formula; symmetry; functional; net moment [μB/atom]
USr₂N₃; Fddd; r²SCAN; 0.0
Cu6TiVSe8; P-4m2; r²SCAN; 0.0
In₅CoCe; P4/mmm; r²SCAN; 0.0
Sr₂BaF₈; Immm; r²SCAN; 0.2
CsNiNbO2F4; C2; r²SCAN+U; 0.0
FeLaBN; P4/nmm; r²SCAN; 0.0
KPuO2(NO3)3; C2/c; r²SCAN+U; 0.1
Sc6Fe2Ru; Immm; r²SCAN; 0.0
Pt₄RhW; Pmmm; r²SCAN; 0.2
Co4Al; I4/m; r²SCAN; 1.3
Rh₃Ce₂Ge₅; Ibam; r²SCAN; 0.0
CrMnZnS₄; Imma; r²SCAN; 1.0
NpCuBaSe₃; P2₁/m; r²SCAN+rVV10; 0.7
PbMnS₂O₈; P4₃2₁2; r²SCAN+U; 0.0
ZrTi7Ni5; Imm2; r²SCAN; 0.0
HfPuSr₂O₆; C2/m; r²SCAN+U; 0.4
AmFeSr₂O₆; Fm3̄m; r²SCAN+U; 0.9
NbAmCu₂Ra₂O₈; P4/mmm; r²SCAN; 0.0
UInCsBr₆; P3̄1c; r²SCAN+U; 0.2
K₂Rb₂P₃; Cmcm; r²SCAN+rVV10; 0.0
CaLaSb; I4/mmm; r²SCAN+rVV10; 0.0
TiCs₃Br₆; C2/c; r²SCAN+U+rVV10; 0.1
SnTl₂Ce; P4/mmm; r²SCAN; 0.0
Cu₆EuP₂; P4/mmm; r²SCAN; 0.8
AlNi₈; I4/mmm; r²SCAN; 0.5
WRb₂Cl₄F₂; C2/m; r²SCAN+U+rVV10; 0.0
CrCs₂As₂; Ibam; r²SCAN+rVV10; 0.4
MnK₄Cl₆; Im3̄m; r²SCAN+U+rVV10; 0.0
GaCu₅Ni₆; Immm; r²SCAN; 0.0
ZnGdTlSe₃; Cmcm; r²SCAN+rVV10; 0.0
Sn₆Au₂Co; P2₁/c; r²SCAN; 0.0
Li4Y3UTe8; R-3m; r²SCAN+rVV10; 0.0